Crystal  System  Functional  Remark  Result
amorphous Ga-Zn-O with Ga:Zn = 2:1  O atom (bonded to 2 Ga and 1 Zn; 3.63 Å from the defect) at interstitial H (charge -1; as H on metal; nearest metals Ga at 1.7 Å, Zn at 1.8 Å, Ga at 2.2 Å, Zn at 3.0 Å and Ga at 3.1 Å)  r²SCAN  not checked against measurements; a learned potential made the glass; usually not the lowest form at this charge; without the cell's charged background, about 0.2 eV higher per unit of positive charge; with the core hole its sign may differ  initial-state chemical shift of the O 1s binding energy from its mean in the defect-free film -0.45 eV; initial-state O 1s core-level binding energy shift relative to the same atom in the defect-free structure -0.26 eV
paraguanajuatite (bismuth(III) selenide)  Pb replacing Bi (Pb_Bi)  r²SCAN+rVV10  -  net atomic charge of Pb from Bader analysis, defect charge state -1 0.90 e
anatase-phase TiO2 (space group I41/amd) with 1.56% of the O atoms replaced by Cl (9.1×10²⁰ cm⁻³)  neutral dopants repeated periodically, r2SCAN lattice constants of the undoped host, site symmetry m (Cs), SOC neglected  TASK on r²SCAN geometries  not checked against measurements; another form is close in energy, and other methods may prefer it  band velocity at the Fermi surface normalized to the undoped band's (corrected for the dopant array's band folding) 0.94; retained spectral weight (unfolded band, Fermi surface) 92 %; Cl contribution to the band at the Fermi level 0.1 %; replaced-atom character of the undoped band at the Fermi surface 0.0 %
Ru(PhEt)(chd) adsorbed on Ru(10-15) precovered with 1.2 PhEt per nm²  1.69 nm² cell, PhEt: ethylbenzene, chd: 1,3-cyclohexadiene  rev-vdW-DF2  this method missed its lab check on clean surfaces; an adsorbate's ring lies on the surface, and has nearly left its metal  adsorption energy (negative values indicate binding) -5.32 eV